Q: What does SevenNet-l3i5 (machine-learned potential) give for NiCo₃Si₈ (Pmmm) ([001] axis strained uniaxially by +1%)?
A: The average volume per atom is 12.9 Å³/atom.

Task: estimate the PBE+D3(BJ) result for ZrPtS2Se2 (C2/m).
Answer: average volume per atom 21.0 Å³/atom